{"formula": "Zn4SeS3", "sg": "P-43m, #215", "case": "As_Se, an ordered alloy", "xc": "HSE06 hybrid DFT", "remark": "not checked against measurements", "max. stable charge state q [e]": 1, "lowest stable charge state q [e]": -1}
{"formula": "alpha-Ga2O3", "sg": "R-3c, #167", "case": "B_O", "xc": "DD-RSH-CAM", "remark": "a further charge may be stable", "max. stable charge state q [e]": 5, "lowest stable charge state q [e]": -2}